Simulation summary

Task: estimate the r2SCAN+D3(BJ)-ATM result for a neutral Te vacancy (site 5 of 5) in Sb6STe8 [Cm] (30-atom cell, from the pure elements).
Answer: formation energy 1.50 eV

Q: What does hybrid DFT (HSE06) give for a neutral niobium-on-tantalum antisite defect (NbTa) (site 2 of 2) in TaNbAsP [Pc] (32-atom cell, from the pure elements) (remark: doubtful: it includes the strain energy of another functional's geometry)?
A: The formation energy is -0.23 eV.

Task: estimate the TPSS result for a neutral Se vacancy (site 2 of 2) in Pb8SSe6Te [Cmmm] (32-atom cell, from the pure elements) (remark: doubtful: it includes the strain energy of another functional's geometry).
Answer: formation energy 2.42 eV

Q: What does DFT-PBEsol give for a neutral Mg vacancy (next to 9 Mg and 3 Ni) in Mg5Ni [P-62m] (36-atom cell, Ni-rich)?
A: The formation energy is 1.06 eV.

Task: estimate the DFT-PBEsol result for the neutral oxygen self-interstitial (O_i) in Sc2BiO [P4/nmm] (32-atom cell, from the pure elements).
Answer: formation energy -3.54 eV

Task: estimate the DFT (LDA) result for a neutral indium monovacancy (VIn) in ScInAl2N4 [P3m1] (32-atom cell, from the pure elements) (remark: doubtful: it includes the strain energy of another functional's geometry).
Answer: formation energy 6.51 eV

Q: What does PET-OMat-S (machine-learned potential) give for a neutral iron-on-cobalt antisite defect (FeCo) in FeCoNi2 [P4/mmm] (32-atom cell, from the pure elements)?
A: The formation energy is 0.06 eV.

Q: What does DFT (r2SCAN) give for a neutral nickel-on-tungsten antisite defect (NiW) in WMoRuNi [Pmmm] (32-atom cell, from the pure elements)?
A: The formation energy is 0.49 eV.

Task: estimate the SevenNet-l3i5 (machine-learned potential) result for a neutral magnesium monovacancy (VMg) in CaMgIn [P31m] (27-atom cell, from the pure elements) (remark: doubtful: it relaxed to a cell whose proportions differ from the given one's by over 8%).
Answer: formation energy 0.89 eV

Task: estimate the BEEF-vdW result for a neutral Ni vacancy (site 1 of 4) in La3YNi8 [Cm] (36-atom cell, from the pure elements) (remark: doubtful: it includes the strain energy of another functional's geometry).
Answer: formation energy 1.77 eV

Task: estimate the DFT-PBEsol result for a neutral iridium monovacancy (VIr) in IrPt [P4/nmm] (32-atom cell, Pt-rich).
Answer: formation energy 1.30 eV

Task: estimate the vdW-DF3-opt2 result for a neutral gallium monovacancy (VGa) (site 2 of 6) in Ga6PAs2Sb3 [P1] (24-atom cell, from the pure elements) (remark: doubtful: it includes the strain energy of another functional's geometry).
Answer: formation energy 1.50 eV